Computed values

NaK2TlBr4 [Cmmm, No. 65] was studied in DFT (PBEsol), where its bulk modulus B0 equals 18 GPa.

Lu2O2Te [P-3m1, No. 164] was studied in MACE-MPA-0 (machine-learned potential), where its bulk modulus B0 equals 93 GPa.

LaRh2Si2N [I4/mmm] was studied in PET-OMAD-S (machine-learned potential), where its bulk modulus B0 equals 172 GPa.

Within PET-OMat-S+D3(BJ) (machine-learned potential), Al6As5Sb [P3m1, No. 156] is found to have a bulk modulus B0 of 68 GPa.

Within DFT (PBEsol), PdAs2 [C2/c] is found to have a bulk modulus B0 of 90 GPa.

Sc3Zr2TiCo6 [Cmmm, No. 65] was studied in DFT (PBEsol), where its bulk modulus B0 equals 136 GPa.

ZrRuIr6 [P4/mmm, No. 123] was studied in DFT (PBEsol), where its bulk modulus B0 equals 326 GPa.

Within DFT (PBEsol), ordered BeZnS1.25Se0.75 [P3m1, No. 156] is found to have a bulk modulus B0 of 80 GPa.

L12 Pd3Sn [Pm-3m] was studied in DFT (PBEsol), where its bulk modulus B0 equals 179 GPa.

Within DFT (PBEsol), NbTi2Mo3 [Amm2, No. 38] is found to have a bulk modulus B0 of 193 GPa.

Ga2Al5As5Sb2 [R3m, No. 160] was studied in PET-OMat-S (machine-learned potential), where its bulk modulus B0 equals 60 GPa.

Within DFT (PBEsol), MgZnGaAl2 [I4mm, No. 107] is found to have a bulk modulus B0 of 70 GPa.

Within DFT (PBEsol), ordered MgCuAs0.75P0.25 [I4mm, No. 107] is found to have a bulk modulus B0 of 88 GPa.

Li2CaMgBr6 [R3, No. 146] was studied in PET-MAD-S 1.6+D3(BJ) (machine-learned potential), where its bulk modulus B0 equals 25 GPa.

BaLi2SiTe3Se [Cm, No. 8] was studied in r2SCAN meta-GGA, where its bulk modulus B0 equals 29 GPa.

Within PET-MAD-S 1.6 (machine-learned potential), CsScCdCl6 [P312] is found to have a bulk modulus B0 of 18 GPa.

Within DFT (PBEsol), MoNb2CN2 [I4/mmm, No. 139] is found to have a bulk modulus B0 of 318 GPa.

In2S2Se [Imm2, No. 44] was studied in PET-OMAD-S (machine-learned potential), where its bulk modulus B0 equals 23 GPa.

Sr3MoO6 [C2/m, No. 12] was studied in DFT (PBEsol), where its bulk modulus B0 equals 112 GPa.

InAl4N4As [R3m, No. 160] was studied in PET-OMat-S (machine-learned potential), where its bulk modulus B0 equals 128 GPa.

Within rVV10, ordered HgTe0.25Se0.75 [Pm, No. 6] is found to have a bulk modulus B0 of 24 GPa.

Within DFT (PBEsol), barium metaniobate (BaNb2O6) [Pbam, No. 55] is found to have a bulk modulus B0 of 126 GPa.

Within PET-OMAD-S+D3(BJ) (machine-learned potential), Na3AsSe4 [I-43m] is found to have a bulk modulus B0 of 27 GPa.

LaCu2P2 [I4/mmm, No. 139] was studied in PET-OMat-S (machine-learned potential), where its bulk modulus B0 equals 95 GPa.